First-principles data

| Crystal | Space group | Case | Theory | Result |
|---|---|---|---|---|
| RuPd4IrSi3 | Amm2 | - | HSE | near-Fermi-level density of states (DOS, window half-width ≈ 0.2 eV) 0.370 states/eV per atom |
| Pb₅MgSe₃S₃ | P4/mmm | - | PET-MAD-S 1.6 (machine-learned potential) | bulk modulus K 49 GPa |
| HgAl₂Te₄ | P-42m | - | r²SCAN | VRH shear modulus G 17.29 GPa; polycrystalline Young's modulus (Hill) 44.37 GPa; second-order elastic constant C11 51.58 GPa; second-order elastic constant C12 34.73 GPa; second-order elastic constant C13 22.92 GPa |
| Sn3GeO8 | Pmmm | +0.5% biaxial strain in the (010) plane | PET-OMat-S+D3(BJ) (machine-learned potential) | atomic volume 11.8 A^3/atom |